According to MACE-MPA-0 (machine-learned potential), Ta₃Ir₄Co (space group P4/mmm) has an E_f of -0.4 eV per atom.
According to HSE, SrFeSb2O6 (space group R3) (remark: doubtful: the run may have ended in a false, metastable or unconverged electronic or spin state) has an E_f of -1.7 eV per atom.
At the DFT-LDA level, AgZrPd2 (space group P63/mmc) shows an E_f of -0.4 eV per atom.
At the optB88-vdW level, C₂H₈Cl₂N₄O₂Zn (space group P1̄) (remark: doubtful: it includes the strain energy of another functional's geometry) shows an E_f of -0.7 eV per atom.
At the PET-MAD-S 1.6 (machine-learned potential) level, La₃RuGa (space group Fmmm) shows an E_f of -0.4 eV per atom.
According to GGA-PBEsol, rock-salt germanium carbide has an E_f of 1.2 eV per atom.
At the TM level, Ti₂MnIr₂PdAl₂ (space group P4̄m2) (remark: doubtful: it includes the strain energy of another functional's geometry) shows an E_f of -0.8 eV per atom.
At the r2SCAN+SOC level, In2Zr2Se3S3 (space group Pm) shows an E_f of -1.1 eV per atom.
According to AM05, MgRh₂S₄ (space group Fd3̄m) (remark: doubtful: it includes the strain energy of another functional's geometry) has an E_f of -0.7 eV per atom.
At the SevenNet-l3i5 (machine-learned potential) level, copper(II) tantalate (space group P4̄2₁m) shows an E_f of -2.3 eV per atom.
At the r²SCAN level, mercury(II) molybdate (space group P2/c) shows an E_f of -1.6 eV per atom.
At the r²SCAN level, KYIn₂Cl₆ (space group R3) shows an E_f of -1.9 eV per atom.